Calculated properties

According to HSE06 (partly with r2SCAN force constants) + T-matrix and Boltzmann transport, aluminum substituting for gallium (Al_Ga) in GaInZnO4 [R3m] (ordered supercell, charge state 0, 1E+20 defects/cc, isotropic average) (remark: the same calculation in r2SCAN missed its lab check; the real, disordered material conducts heat much less well; probably a little high, from the phonon mesh) has a suppression of the phonon thermal conductivity at 300 K of 2.9 % and an increase in thermal resistivity at 300 K of 1.2 m K/kW.
According to r2SCAN+rVV10//rev-vdW-DF2, Mo(PF3)2/Mo(110) (remark: the same calculation in rev-vdW-DF2 missed its lab check; some starts fell apart, so it may be short-lived) has an energy of formation from Mo(s), HF(g), PH3(g) and H2(g) of -6.16 eV.
At the r2SCAN+rVV10 level, one CH4 molecule in glassy phosphosilicate network of composition Si32P4O74 with 0.125 P atoms per Si (static structure, most stable location in one simulation box, center-to-nearest-atom distance in undisturbed glass: 2.77 Å, shortest contact: H···O 2.48 Å) (remark: the glass is a bond-switching model) shows a 7th highest harmonic frequency from the guest-only partial Hessian of 1340 cm⁻¹, a 8th highest harmonic frequency from the guest-only partial Hessian of 1320 cm⁻¹, a 9th highest harmonic frequency from the guest-only partial Hessian of 1300 cm⁻¹, a 10th highest harmonic frequency from the guest-only partial Hessian of 350 cm⁻¹, a 11th highest harmonic frequency from the guest-only partial Hessian of 310 cm⁻¹ and a 12th highest harmonic frequency from the guest-only partial Hessian of 230 cm⁻¹.
At the CCSD(T)//ωB97X-D3(BJ) level, the gas-phase reaction Si(CH3)3(N(CH3)2) + Si(O)(OSiH3)3 → Si(CH3)3(N(CH2)(CH3)) + Si(OH)(OSiH3)3 (second reactant: a molecular model of a non-bridging oxygen, which is an Si-O radical; surface modeled: silica) (remark: not checked against measurements) shows an enthalpy change from reactants to products at 298 K of -135.6 kJ mol⁻¹.
At the scalar-relativistic CCSD(T) level, a single gas-phase pair of neutral Ga and Au atoms (lowest-lying state found, central collision (b = 0), energy in the centre-of-mass frame) (remark: not checked against measurements) shows a r_min(E = 1 eV) of 1.818 angstrom, a r_min(E = 3 eV) of 1.744 angstrom, a r_min(E = 10 eV) of 1.594 angstrom, a r_min(E = 30 eV) of 1.396 angstrom, a r_min(E = 100 eV) of 1.148 angstrom and a r_min(E = 300 eV) of 0.909 angstrom.
According to ωB97M-V/SMD//B3LYP-D4 with no outer waters, the water-solvated [Au(C5H7O2)(H2O)] complex (linear, singlet, ligand bound by 1 C; ligand, in any protonation state: acetylacetonate) has a WBI(Au–C_ligand) of 0.52 and a Wiberg bond order between Au and coordinated water of 0.22.
At the transition-state theory with Eckart tunneling on CCSD(T)//ωB97X-D3(BJ) level, the homogeneous gas reaction in which GeH4 and SiH2Cl2 swap ligands to yield GeH3Cl and SiH3Cl (remark: not checked against measurements; its basis overbinds saddles with such heavy atoms, so the barrier is probably too low) shows a log10 k at 100 °C (high-pressure limit, k in cm³ molecule⁻¹ s⁻¹) of -40.5, a log10 k at 200 °C (high-pressure limit, k in cm³ molecule⁻¹ s⁻¹) of -34.6, a log10 k at 300 °C (high-pressure limit, k in cm³ molecule⁻¹ s⁻¹) of -30.7 and a log10 k at 400 °C (high-pressure limit, k in cm³ molecule⁻¹ s⁻¹) of -27.9.
According to LAK on r2SCAN geometries, an O atom (bonded to 1 Ga and 3 Zn at 1.87 to 2.16 Å) in amorphous oxide of Ga and Zn in the atomic ratio 1:2 (no defects, quench #1) (remark: such values missed their lab check; a learned potential made the glass) has an oxygen-17 quadrupolar coupling C_Q of 3.05 MHz.
At the LAK level, IrNb [Pmma] (remark: not checked against measurements; the lattice has imaginary phonons at 295 K in one or more functionals) shows a ballistic conductance per unit area across the (001) plane of 0.785 ×10¹⁵ S/m², a ballistic conductance per unit area across the (100) plane of 0.682 ×10¹⁵ S/m², a ballistic conductance per unit area across the (010) plane of 0.952 ×10¹⁵ S/m², a ballistic conductance per unit area across the (110) plane of 0.962 ×10¹⁵ S/m², a ballistic conductance per unit area across the (101) plane of 0.797 ×10¹⁵ S/m² and a ballistic conductance per unit area across the (011) plane of 0.984 ×10¹⁵ S/m².
At the rev-vdW-DF2 level, the decomposition of the BH adsorbate to B and H adatoms on rhodium (211) (remark: this method missed its lab check; no saddle was found on the path) shows a barrier along the proposed path, relative to the adsorbed reactant of 0.00 eV.
At the r2SCAN+rVV10//rev-vdW-DF2 level, Pt(cyclo[CH2CH2CHCHCH2CHCHCH]) adsorbed on Si-terminated PtSi(011) (axes b < a < c) (remark: the same calculation in rev-vdW-DF2 missed its lab check) shows a formation energy, ΔE_form, using solid Pt, CH4 gas and H2 gas as references of 6.85 eV.
According to CCSD(T)//ωB97X-D3(BJ), the gas-phase dissociative ionization e⁻ + BMe2(OMe) → BMe(OMe) + CH3⁺ + 2 e⁻ (remark: not checked against measurements) has a 0 K thermochemical threshold energy of 14.15 eV.
According to DD-RSH-CAM, rhodium substituting for silicon (Rh_Si) in zinc-blende Ge0.5Si0.5 (remark: unreliable, as a larger cell changes the relaxation energy greatly) has a mean phonon energy ħω for electron capture at q = +1 of 30 meV.
According to transition-state theory on rev-vdW-DF2//r2SCAN+rVV10 (no better than guessing on published processes), the initial uptake of MoO2Cl2 after the inhibitor (dimethylamino)trimethylsilane (100 Pa; a layer with a one-molecule gap in each cell wherever it stays) on TiN(111), with a full layer of NH in the places of the next N versus amorphous HfO2 with 6.7 OH per nm² (partial pressure of the precursor: 10 Pa) (remark: this method missed its lab check on sticking probabilities; first steps on ideal surfaces, not a film's selectivity; one patch of a glass that a learned potential made; the limits are for a further step that takes 1 s or no time; this approach missed its lab check on selectivity) has a lower limit of log10 of the uptake rate on NH-covered TiN over that on HfO2 (250 °C) of -6.5 and a upper limit of log10 of the uptake rate on NH-covered TiN over that on HfO2 (250 °C) of -3.3.
According to HSE06 ΔSCF on r2SCAN geometries, a Ga atom (neighbours O at 1.86, 1.87, 1.88 and 1.89 Å; nearest metal Ga at 2.91 Å; 2.47 Å from the defect) at interstitial H (charge +1; as a hydroxyl; nearest metals Ga at 2.5 Å, In at 2.6 Å, In at 2.6 Å, In at 2.9 Å and In at 2.9 Å) in amorphous oxide of In and Ga in the atomic ratio 1:2 (remark: not checked against measurements; a learned potential made the glass; includes a lasting rearrangement of the glass; without the cell's charged background, about 0.2 eV higher per unit of positive charge) has a Ga 2p XPS binding energy shift vs. the mean over Ga atoms in the defect-free film of 0.44 eV.
At the DFT (r2SCAN) level, polar orthorhombic (Pca21) HfO2 with Al on 6.25% of the cation sites and compensating vacancies on 1.56% of the O sites (zero stress, one Hf30Al2O63 special quasirandom structure (SQS)) (remark: not checked against measurements) shows a Hill-averaged bulk modulus of 199 GPa and a GH of 94 GPa.
According to HSE06 on r2SCAN geometries, hexagonal SiC (4H, P6₃mc) with 3.0×10²¹ P atoms/cm³ occupying 6.25% of the C positions (ordered neutral h-site dopants, 4 Si neighbors, undoped-host lattice (r2SCAN), site sym. 3m, w/o SOC) (remark: not checked against measurements; another form is close in energy, and other methods may prefer it; its carriers are neither clearly free nor bound; the conduction band edge is ill-defined) has a shift on doping of the fourth-lowest level into which the conduction band edge splits of 0.152 eV and a spectral weight of the fourth-lowest level into which the conduction band edge splits of 19 %.
According to r2SCAN+rVV10, an unsupported (010) nanosheet comprising 6 cationic layers of m-Hf0.5Zr0.5O2 (P21/c) (Hf and Zr occupying alternate planes, 2×1 surface unit cell, adsorbate-free) (remark: not checked against measurements) has an ECN of cation layer 1 from each surface, averaged over the two sides of 5.25, an ECN of cation layer 2 from each surface, averaged over the two sides of 6.5 and an ECN of cation layer 3 from each surface, averaged over the two sides of 6.55.
According to r2SCAN-D4/SMD//B3LYP-D4, the aqueous oxidation of the Si-Si bond of SiH2(OH)-SiH3 (a cluster model of silicon) by peracetic acid (3 further explicit waters, etchant at 1 mol/L, multistep oxidation) (remark: this method missed its lab check) has a ΔG‡ at 25 °C (maximum rise in G from the reactants or any prior minimum) of 54.1 kJ mol⁻¹ and a log10 k (Eyring, per bond, k in s⁻¹, 25 °C, 1 M etchant) of 3.3.
At the ωB97M-V//ωB97X-D3(BJ) level, CuBr⁺ formation from gas-phase CuClBr (e⁻ + CuClBr → CuBr⁺ + Cl + 2e⁻) (remark: not checked against measurements; the double hybrid and the other functionals disagree) shows a 0 K thermochemical threshold energy of 12.00 eV.
At the ωB97M-V/SMD//B3LYP-D4 with no outer waters level, the dication [IrCl2(H2O)4]²⁺ in water (oct., spin mult. 2) shows a Wiberg bond index (WBI) between Ir and Cl of 0.81, an Ir–Ow Wiberg bond index (min) of 0.34 and a largest Ir–water Wiberg bond order of 0.41.
At the r2SCAN+rVV10 level, polar orthorhombic (Pca21) HfO2 with Ti on 6.25% of the cation sites ((001) film at -3% biaxial strain, one quasi-random Hf30Ti2O64 cell) (remark: not checked against measurements) shows a one third of the trace of the static dielectric tensor at fixed strain of 20.4, an ε⊥ (static, normal to the film plane, fixed strain) of 21.6, an average high-frequency dielectric constant ε∞ of 4.90, a static dielectric constant for E ∥ a (long axis), clamped cell of 18.2, a clamped static relative permittivity along b of 21.3 and a static k value along the polar c axis at fixed strain of 21.6.
At the hybrid DFT (HSE06) level, a gallium vacancy defect (Vac_Ga) in GaAs (charge -2, spin 1/2, about C3v symmetry, nucleus: Ga with 4 As at 2.45 to 2.46 Å, 4.73 Å from the atom with the most spin, mean of 3 alike) (remark: sensitive to the k-mesh) shows an atomic spin population (Voronoi partitioning) of -0.001 electrons, a s-orbital spin population in the atom's PAW sphere of -0.001 electrons, a p-projected spin magnetization within the atom's PAW sphere of -0.002 electrons and an atomic d spin population ρd (PAW sphere) of 0.001 electrons.
At the DFT (r2SCAN) level, non-polar orthorhombic (Pbcn) Hf0.5Zr0.5O2 with Si on 12.5% of the cation sites (stress-free, one quasi-random Hf14Zr14Si4O64 cell) (remark: not checked against measurements) shows a smallest of the three pseudocubic lattice parameters of 4.920 angstrom, an intermediate pseudocubic lattice constant of 5.082 angstrom and a pseudocubic long-axis length of 5.388 angstrom.
According to r2SCAN-D4//PBE0-D3(BJ), the gas-phase reaction Ti(NEtMe)(OMe)3 → Ti(NHMe)(OMe)3 + C2H4 (remark: not checked against measurements) has a reaction enthalpy change, ΔH_rxn (298 K) of 90.4 kJ mol⁻¹.
At the HSE06 on r2SCAN geometries level, a Ga atom (bonded to 5 O; 3.76 Å from the defect) at an O vacancy (charge 0; the missing O was bonded to 3 In; nearest metals In at 1.7 Å, In at 2.0 Å, In at 2.6 Å, Zn at 3.3 Å and In at 3.6 Å) in amorphous In-Ga-Zn oxide (In:Ga:Zn = 3:1:1) (remark: such values missed their lab check; a learned potential made the glass) shows a C_Q(⁷¹Ga) of 13.5 MHz.
At the rev-vdW-DF2 level, Ru(10-10) with subsurface interstitial O (1.4 O atoms/nm², lowest-energy site within 2.15 Å below the surface) shows a maximum host-atom displacement of 0.54 angstrom and a host-lattice distortion energy E_dist of 2.21 eV.
At the r2SCAN on r2SCAN+rVV10 geometries level, C replacing N at the 180° (10-10) DW in wurtzite-phase AlN (zigzag IDB* wall, defect charge q = -1, A_wall = 93 Å² per defect, flat-wall switching path) (remark: not checked against measurements; uncorrected for its images' field, which can attract the wall) shows an energy barrier for the DW to step through the point defect, easy direction of motion of 2.925 eV, a harder-direction activation barrier for a domain-wall step across the defect of 3.029 eV, a ΔE_barrier for the DW to pass the defect, overall, easier direction of 3.172 eV and a largest overall uphill energy for the domain wall to get past the defect, harder of the two directions of 3.194 eV.
At the r2SCAN ΔSCF level, P on Si's site in alpha-quartz SiO2 [P3221] (charge +1, atom: Si with 4 O at 1.60 to 1.67 Å, 3.1 Å from the defect) (remark: such values missed their lab check; the frozen core may make Si's shifts 10 to 20% too large) shows a Si 2p core-level shift (CLS) referenced to the ideal bulk crystal of 1.33 eV, an initial-state component of the silicon 2p XPS chemical shift, referenced to the defect-free host of 1.34 eV and a core-hole screening component of the silicon 2p XPS chemical shift vs. the defect-free crystal of -0.01 eV.
According to rev-vdW-DF2//r2SCAN+rVV10, Mo(CO)6 adsorbed on a full inhibitor layer of trimethoxy(propyl)silane (bound by Si(nPr)(OMe)3 → SiC5H13O2* + CH2O* + ½ H2; 2.0 per nm²), less one molecule per cell, on clean W(110) (surface cell area 1.48 nm²) (remark: not checked against measurements; the reference layer relaxed to a lower form) has an energy change on adsorption of the intact molecule (negative if bound) of -0.62 eV.
At the DFT (r2SCAN) level, Hf0.5Zr0.5O2 in the polar orthorhombic Pca2_1 structure with Y replacing 3.12% and Sc replacing 3.12% of the cations, charge-balanced by vacancies on 1.56% of the O sites (zero stress, one Hf15Zr15YScO63 SQS supercell, coherent switching, oxygen moving across the cation planes, Pbcm pathway) (remark: not checked against measurements) shows a barrier height for polarization switching of 160.0 meV per formula unit, an energy difference between the reversed and initial states at fixed dopant positions of 3.6 meV per formula unit and a Ps along c (ΔP/2) of 67.7 μC cm⁻².
At the B2GP-PLYP-D3(BJ)//ωB97X-D3(BJ) level, the gas-phase dissociative ionization e⁻ + Ru(CO)(N2) → Ru(CO) + N2⁺ + 2 e⁻ (remark: not checked against measurements) shows a 0 K thermochemical threshold energy of 16.48 eV.